Simulation summary

compound	system	method	remark	result
bare Ru(0001) slab	reaction [C5H7O2]* + Ru(PhEt)(Et-chd) → [C5H7O2]Ru(PhEt)* + Et-chd (Ru(PhEt)(Et-chd) = (1-ethyl-1,4-cyclohexadiene)(ethylbenzene)ruthenium) at a full inhibitor layer of acetylacetone (enol) (bound by Hacac → C5H7O2* + ½ H2; 2.5 per nm²), 1.57 nm² cell, gas at 10 Pa	transition-state theory on optB88-vdW//r2SCAN+rVV10	not checked against measurements; from a constrained structure, not a true saddle; the constraint may raise the top; the true top may be higher; with estimated vibrations	log10 of the site-normalized net reaction rate in s⁻¹ at 150 °C, with competing channels neglected -16.4; log10 of the site-normalized net reaction rate in s⁻¹ at 250 °C, with competing channels neglected -13.3; log10 of the site-normalized net reaction rate in s⁻¹ at 350 °C, with competing channels neglected -11.2
amorphous Si3N4 with 4.3 NH2 and 4.3 NH per nm²	reaction [C2F3O2]* + Hf(NMe2)4 → NMe2* + [C2F3O2]Hf(NMe2)3 (Hf(NMe2)4 = tetrakis(dimethylamido)hafnium) at a full inhibitor layer of CF3COOH (bound by CF3COOH + NH2* → C2O2F3* + NH3; 3.4 per nm²), 1.16 nm² cell, gas at 10 Pa	transition-state theory on optB88-vdW//r2SCAN+rVV10	not checked against measurements; an unconfirmed saddle; its edge-sharing tetrahedra may be unusually reactive; one patch of a glass that a learned potential made; the slab has a lower form; with estimated vibrations	log10 of the site-normalized net reaction rate in s⁻¹ at 150 °C, with competing channels neglected -26.2; log10 of the site-normalized net reaction rate in s⁻¹ at 250 °C, with competing channels neglected -22.3; log10 of the site-normalized net reaction rate in s⁻¹ at 350 °C, with competing channels neglected -19.7
methylated amorphous SiO2 (a model of SiOCH), with 2.8 Si-CH3 and 1.4 OH per nm², carrying the product of O-H* + Ru(C6H6)(chd) → O-Ru(C6H6)(chd·H)*	reaction Ru(C6H6)(chd·H)* + H2 → RuH(C6H6)(chd·H)* + H* (with that H on an atom that held the fragment), 1.45 nm² cell, gas at 10 Pa	transition-state theory on optB88-vdW//r2SCAN+rVV10	not checked against measurements; a by-product's leaving isn't counted; a lower path may exist; a product has no bond to the surface, and might desorb; one patch of a glass that a learned potential made; other bonds change too; the product can fall back, so it assumes a further step that takes 1 s; the slab may have a lower form; with estimated vibrations	log10 of the site-normalized net reaction rate in s⁻¹ at 150 °C, with competing channels neglected -11.8; log10 of the site-normalized net reaction rate in s⁻¹ at 250 °C, with competing channels neglected -9.1; log10 of the site-normalized net reaction rate in s⁻¹ at 350 °C, with competing channels neglected -8.8; log10 of the site-normalized net reaction rate in s⁻¹ at 450 °C, with competing channels neglected -9.1
bare W(110) slab	reaction Ru(EtCp)2 → C14H17Ru* + H* (by C-H scission; Ru(EtCp)2 = bis(ethylcyclopentadienyl)ruthenium) at a full inhibitor layer of bis(dimethylamino)dimethylsilane (bound by SiMe2(NMe2)2 → SiC4H12N* + C2H6N*; 1.3 per nm²), 1.48 nm² cell, gas at 10 Pa	transition-state theory on r2SCAN+rVV10	not checked against measurements; an unconfirmed saddle; assumes that the H is carried off; the inhibitors move aside, over an unknown barrier; with estimated vibrations	log10 of the site-normalized net reaction rate in s⁻¹ at 150 °C, with competing channels neglected -6.1; log10 of the site-normalized net reaction rate in s⁻¹ at 250 °C, with competing channels neglected -5.3; log10 of the site-normalized net reaction rate in s⁻¹ at 350 °C, with competing channels neglected -4.7
amorphous Al2O3 surface bearing 7.2 OH groups per nm²	reaction [C4H10O3P]* + Mo(PhEt)2 → [C4H10O3P]Mo(PhEt)* + PhEt (Mo(PhEt)2 = bis(ethylbenzene)molybdenum) at a full inhibitor layer of butylphosphonic acid (bound by BuPO3H2 + OH* → PC4H10O3* + H2O; 5.4 per nm²), 1.11 nm² cell, gas at 10 Pa	transition-state theory on r2SCAN+rVV10	not checked against measurements; crowded by its periodic images; from a constrained structure, not a true saddle; one patch of a glass that a learned potential made; the constraint may raise the top; the reference layer relaxed to a lower form; the separated products may be too high; the slab has a lower form; with estimated vibrations	log10 of the site-normalized net reaction rate in s⁻¹ at 150 °C, with competing channels neglected -40.4; log10 of the site-normalized net reaction rate in s⁻¹ at 250 °C, with competing channels neglected -33.2; log10 of the site-normalized net reaction rate in s⁻¹ at 350 °C, with competing channels neglected -28.2
amorphous HfO2 surface bearing 6.7 OH groups per nm²	reaction Hf(NMe2)4 → HfC8H24N4(H)* (in which the surface's O-H bond parts, with what it took from the surface in brackets; Hf(NMe2)4 = tetrakis(dimethylamido)hafnium) at a full inhibitor layer of chlorotrimethylsilane (bound by SiMe3Cl + H* → SiC3H9* + HCl; 2.5 per nm²), less one molecule per cell,, 1.19 nm² cell, gas at 10 Pa	transition-state theory on r2SCAN+rVV10	not checked against measurements; a product has no bond to the surface, and might desorb; one patch of a glass that a learned potential made; the product can fall back, so it assumes a further step that takes 1 s; with estimated vibrations	log10 of the site-normalized net reaction rate in s⁻¹ at 150 °C, with competing channels neglected -10.5; log10 of the site-normalized net reaction rate in s⁻¹ at 250 °C, with competing channels neglected -12.5; log10 of the site-normalized net reaction rate in s⁻¹ at 350 °C, with competing channels neglected -13.8